When cubic Cs2KScI6 [Fm-3m, No. 225] is calculated with PBE (remark: doubtful), the directionally averaged hole effective mass (harmonic mean) is 1.299 m0. When K4ZrCO6 [C2] (on the lattice of K4TiCO6) is calculated with PBEsol, the directionally averaged hole effective mass (harmonic mean) is 3.213 m0. When Al1 B3 Ga2 N6 [#38] is calculated with LDA (remark: doubtful), the directionally averaged hole effective mass (harmonic mean) is 0.700 m0. When La1 O8 Si2 Ta1 [#119] is calculated with revTPSS (remark: doubtful), the directionally averaged hole effective mass (harmonic mean) is 1.335 m0.